Task: estimate the r2SCAN+rVV10 result for the reaction Sn-O + NH3 → Sn-NH2 + H-O of one molecule with one Sn-O bond in amorphous SnO2 (at one 2.04 Å bond picked for a low product, with the attacked Sn bonded to 6 O, and the leaving O to 2 Sn at an angle of 141° to the bond, in the product) (remark: a learned potential made the glass; other bonds change too).
Answer: distance of the departing oxygen atom from the attacked tin atom 4.02 Å, internuclear distance r between the attacked tin and the nitrogen of the attacking molecule 2.16 Å, internuclear distance r from the transferred H to the N of the attacking molecule 2.75 Å and r(leaving O···transferred H) 1.01 Å